Al(C2H5)(acac) on Al/Ni-terminated NiAl(110), acac: acetylacetonate by rev-vdW-DF2 → shortest Al–Ni bond length between adsorbate and surface 2.44 Å, nearest-neighbour distance from adsorbate Al to surface Al 3.09 Å, r(Al–C) within the adsorbate 1.98 Å, maximum C–C bond distance in the adsorbate 1.54 Å, r(Al–O) within the adsorbate 1.85 Å, longest C-O bond length in the adsorbate 1.30 Å